| Crystal | Space group | Case | lab value | Theory | Remark | Result |
|---|---|---|---|---|---|---|
| indium gallium zinc oxide (ZnInGaO<sub>4</sub>) | R3m, #160 | zirconium at the zinc position (Zr<sub>Zn</sub>), at the allowed chemical potentials that minimize its formation energy | - | r2SCAN with HSE06 band edges | further charges may be stable | formation energy with Fermi level at valence band top (charge +2) -4.64 eV; formation energy with Fermi level at valence band top (charge +1) -1.74 eV; formation energy with Fermi level at valence band top (charge 0) 1.24 eV |
| double perovskite Sr<sub>2</sub>SmSbO<sub>6</sub> | - | hydrogen interstitial (H<sub>i</sub>) | - | DFT-HSE06 | 4f levels left out | transition level above valence band (+1/-1) 4.24 eV; transition level below conduction band (+1/-1) 1.39 eV |
| rocksalt niobium carbide | Fm-3m, #225 | - | band gap 0 eV (NaCl type, a metal, no gap) | DFT-r2SCAN | - | calculated band gap 0.0 eV |
| m-hafnium oxide | - | tin–fluorine defect pair (Sn<sub>Hf</sub>–F<sub>i</sub>) | - | DFT-r2SCAN | Sn_Hf–F_i can rearrange into a lower defect; F_i can rearrange into a lower defect | binding energy (positive if they attract) (Sn_Hf(0) + F_i(-1) → Sn_Hf–F_i(-1)) 0.06 eV; binding energy (positive if they attract) (Sn_Hf(-2) + F_i(-1) → Sn_Hf–F_i(-3)) 0.13 eV |
| stannite Cu2HgSiTe4 | I-42m | F on Te's site, in the growth that favours it most | - | r2SCAN+rVV10 with HSE06 band edges | - | formation energy with Fermi level at valence band top (charge +1) 1.34 eV; formation energy with Fermi level at valence band top (charge -1) 2.73 eV |
| lanthanum scandium antimonide LaScSb | I4/mmm, #139 | (001) surface plane, outermost layer La, subsurface Sb | - | r2SCAN+rVV10 | - | work function 2.3 eV |
| orthorhombic perovskite lanthanum yttrium oxide | - | interstitial lanthanum (La<sub>i</sub>) | - | r2SCAN with HSE06 band edges | - | unpaired electrons (charge +3) 0.00; unpaired electrons (charge +2) 1; unpaired electrons (charge +1) 0.00; unpaired electrons (charge 0) 1; unpaired electrons (charge -1) 0.00; unpaired electrons (charge -3) 0.00 |
| intermetallic CaY<sub>2</sub>Cu<sub>3</sub>(100) surface | P4/mmm, #123 | outermost layer half a plane of Cu, subsurface CaY<sub>2</sub> | - | DFT-r2SCAN | - | surface energy 1.2 J/m² |
| terbium copper antimonide Tb<sub>3</sub>Cu<sub>3</sub>Sb<sub>4</sub> | I-43d, #220 | (211) surface plane, outermost layer Cu, subsurface Sb, from the bulk band edges | - | DFT-HSE06 | 4f levels left out | ionization potential 5.2 eV |
| Sr<sub>5</sub>Ge<sub>2</sub>N<sub>6</sub> | C2/c, #15 | lanthanum at the strontium position (La<sub>Sr</sub>), 8f site at (0.16, 0.41, 0.72) | - | DFT-HSE06 | - | transition level above valence band (+1/0) 2.51 eV; transition level below conduction band (+1/0) 0.00 eV |
| chalcopyrite Ga<sub>2</sub>AsP | - | missing arsenic atom (v<sub>As</sub>) | - | DFT-HSE06 | further charges may be stable | transition level above valence band (-2/-3) 1.94 eV; transition level below conduction band (-2/-3) 0.11 eV |
| chromium titanium oxide CrTi<sub>2</sub>O<sub>5</sub> | P-1, #2 | (010) surface plane, outermost layer Cr<sub>2</sub>O<sub>2</sub>, subsurface O, from the bulk band edges | - | DFT-HSE06 | - | electron affinity 2.8 eV |